Formula, Space group, Case, Theory, Remark, Result
orthorhombic CaBi2O5, Cmcm, -, r2SCAN, has imaginary modes, most imaginary phonon frequency -515 cm-1
Rb2AuBi, Cmcm, -, r2SCAN+rVV10, -, mean phonon frequency (Rb) 65 cm-1; mean phonon frequency (Au) 60 cm-1; mean phonon frequency (Bi) 73 cm-1
monoclinic Na2MoO2F4, P21/c, -, r2SCAN, -, vibrational free energy (50 K) 56 meV/atom; vibrational free energy (100 K) 53 meV/atom; vibrational free energy (200 K) 40 meV/atom; vibrational free energy (298 K) 18 meV/atom; vibrational free energy (600 K) -86 meV/atom; vibrational free energy (1000 K) -282 meV/atom
orthorhombic Ca2PdO4, Pbam, -, r2SCAN, without LO-TO splitting, top optical phonon 594 cm⁻¹
orthorhombic SrNb6O16, Amm2, holes in the valence band, r2SCAN+SOC, -, Seebeck coefficient at 300 K (doping 1e+18 per cm³) 660 μV/K; Seebeck coefficient at 300 K (doping 1e+19 per cm³) 461 μV/K; Seebeck coefficient at 300 K (doping 1e+20 per cm³) 263 μV/K; Seebeck coefficient at 300 K (doping 1e+21 per cm³) 72 μV/K
rhombohedral CaPdF6, R-3, -, HSE06, -, electronic permittivity 2.47; refractive index 1.57; birefringence 0.022; reflectance below the gap 0.049; electronic polarisability 8.92 Å³ per formula unit
CdMoTeO6, P-421m, -, r2SCAN+rVV10, -, "rms displacement at 298 K (O, c) 0.126 Å; rms displacement at 298 K (O, perpendicular to c) 0.115 Å"
Ca2MgAsP, Cmc21, holes, HSE06+SOC, -, highest power factor over relaxation time (300 K) 7.4 ×10¹⁰ W/(m K² s); highest power factor over relaxation time (600 K) 25 ×10¹⁰ W/(m K² s); highest power factor over relaxation time (900 K) 43 ×10¹⁰ W/(m K² s)